Computed values

surface reaction cyclo[CCHCH(O)CH₂CH₂CH](ads) → cyclo[CCCH₂CH₂CH(O)CH](ads) + H(ads) on Ru(0001); r2SCAN+rVV10//rev-vdW-DF2 (remark: the same calculation in rev-vdW-DF2 missed its lab check); forward barrier E_a,fwd, referenced to the adsorbed reactant 0.42 eV
SiH₂CH₃(ads) → CH₃(ads) + SiH₂(ads) on Mo(110); rev-vdW-DF2 (remark: this method missed its lab check); forward barrier E_a,fwd, referenced to the adsorbed reactant 1.03 eV